Simulation summary

r2SCAN+rVV10//rev-vdW-DF2 predicts that the decomposition of surface-bound CH₂CN(CH₂)CH₂ to surface-bound CH₂CNCH₂ and CH₂ on silicon-terminated NiSi₂(111) (remark: not checked against measurements) has a reaction energy with each species adsorbed separately of 0.60 eV. r2SCAN meta-GGA gives regular Si–Si bond near the Si(001)/SiO₂ interface (a-SiO₂ side of interface 2, d = 0.2 Å) (remark: one site in one model; shallow levels aren't counted) a thermodynamically stable charge state across the entire band gap of Si of 0.00 e. vdW-DF2 gives SiF4 adsorbed on bare W(110) (coverage 0.88 per nm², reacted: split into SiF3 (on W) and F (on W), 1 Si-F bond opened) (remark: the same calculation in r2SCAN+rVV10 missed its lab check; other products may be lower) a reactive adsorption energy relative to the gas-phase molecule (negative = exothermic) of -0.71 eV. transition-state theory on r2SCAN+rVV10 gives the reaction Hf(NMe2)4 → HfC8H24N4(H)* (in which the surface's O-H bond parts, with what it took from the surface in brackets; Hf(NMe2)4 = tetrakis(dimethylamido)hafnium) at a full inhibitor layer of hexanethiol (bound by HexSH + OH* → C6H13S* + H2O; 4.2 per nm²) on non-crystalline HfO₂ with 6.7 surface OH groups per square nanometer (surface cell area 1.19 nm², p = 10 Pa) (remark: not checked against measurements; one patch of a glass that a learned potential made; other bonds change too; the product can fall back, so it assumes a further step that takes 1 s; with estimated vibrations) a common logarithm of the net per-site reaction rate in s⁻¹ at 150 °C, competition from other reactions ignored of -20.6, a common logarithm of the net per-site reaction rate in s⁻¹ at 250 °C, competition from other reactions ignored of -18.5 and a common logarithm of the net per-site reaction rate in s⁻¹ at 350 °C, competition from other reactions ignored of -18.7.